With r2SCAN, we obtain for B4N2PAs [R3m] (+1.6% uniaxial strain along [11-20]) a cell volume per atom of 9.3 Å^3/atom.
Calculations on NaLiBe2As2 [P-3m1] with PBEsol yield a stiffness matrix element C13 of 14.07 GPa, a stiffness matrix element C33 of 44.62 GPa, a stiffness matrix element C44 of 20.52 GPa, a Poisson's ratio (Voigt–Reuss–Hill average) of 0.197, a polycrystalline longitudinal elastic wave velocity v$_{l}$ of 5.438 km/s and a transverse sound velocity v$_{t}$ of the polycrystalline aggregate of 3.339 km/s.